Calculated properties

VP2 (vanadium diphosphide) [C2/m]; r2SCAN; total magnetic moment per atom 0.00 μ_B/atom
PbPt [P6/mmm]; PBE; total magnetic moment per atom 0.00 μ_B/atom
Al2PtLi [Fm-3m]; PBE; total magnetic moment per atom 0.00 μ_B/atom
Pt3Ta2Se8 [Pbam]; r2SCAN; total magnetic moment per atom 0.00 μ_B/atom